Calculated properties

r2SCAN on HSE06 geometries gives the La–Ta complex (La_{Zr}–Ta_{Zr}) in baddeleyite (ZrO2) (charge -1, spin 1/2, about C1 symmetry, nucleus: O with 1 Ta at 2.04 Å and 2 Zr at 2.10 to 2.15 Å, 2.04 Å from the atom with the most spin) (remark: in a test radical the isotropic part was over 25% off the all-electron value) an isotropic hyperfine interaction with the oxygen-17 nucleus of 0.21 MHz and a uniaxial hyperfine constant b of the oxygen-17 nucleus (A∥ = a + 2b) of -2.44 MHz.
r2SCAN+rVV10 predicts that NiCp2 adsorbed on Si(111), with one H on each top Si atom (non-dissociative adsorption, θ = 0.87 nm⁻²) has an E_def(surface) of 0.00 eV, an E(adsorbate in adsorbed geometry) − E(relaxed free adsorbate) of 0.00 eV, an adsorbate-slab interaction energy, excluding deformation energies of -0.36 eV and an adsorption energy contribution from nonlocal vdW correlation of -0.31 eV.